| Crystal | Symmetry | System | Method | Remark | Result |
|---|---|---|---|---|---|
| hafnium ditelluride | P-3m1 | ultrathin sheet, number of layers: 3 | PBE+D3(BJ) | - | electronic density of states near the Fermi level (within about 0.2 eV) 0.279 states/eV per atom |
| wurtzite silver bromide | - | (11-20) surface plane, 13.1 Å thick film | r2SCAN | doubtful: it includes the strain energy of another functional's geometry | surface energy γ 0.1 J/m² |
| PbGeSSe | Pmn21 | (100) surface plane, 8.1 Å thick film | HSE06 | - | calculated lowest direct band-gap energy E_dir 1.429 eV |
| Al3As2P | Cmc21 | - | r2SCAN+D3(BJ)-ATM | - | harmonic mean of the directional hole effective masses 0.379 m0; shear modulus (VRH average) 45.93 GPa; E_VRH 116.2 GPa; highest zone-center phonon frequency of the computed cell 430.6 1/cm; excess enthalpy over a mechanical mixture of P63mc AlP and P63mc AlAs 1.992 meV per atom |
| AlIn2Ga2P5 | I-4m2 | germanium atom occupying a phosphorus lattice site (next to 4 In), site fraction 1/25 | PBE | - | energy of substitution 1.6 eV |
| HAlO2 | Pa-3 | F substituting for O, 1 in 16 | r2SCAN+rVV10 | - | total spin magnetic moment of the cell 1 μB; max. atomic spin moment ms 0.118 μB |
| PdPt3 | Pm-3m | (111) surface, 9.1 Å film | LDA | doubtful | electronic density of states near the Fermi level (within about 0.2 eV) 1.907 states/eV per atom |
| Li2SO | P63mc | - | PBE+D3(BJ) | - | highest zone-center phonon frequency of the computed cell 649.1 1/cm |
| CoAg | P-6m2 | (11-20) surface, 8.0 Å film | PBEsol | - | surface energy γ 1.2 J/m² |
| BiTaSe4 | Cm | ultrathin sheet, 1-layer slab | PBE+D3(BJ) | - | cleavage energy 0.4 J/m² |
| PdNi2 | C2/c | (001) surface plane, 4.2 Å thick film | EAM (force field) | - | surface energy γ 1.6 J/m² |
| La2Pd4CdPb | P-3m1 | (10-10) surface plane, 8.1 Å thick film | PBE | doubtful: it includes the strain energy of another functional's geometry | surface energy γ 1.1 J/m² |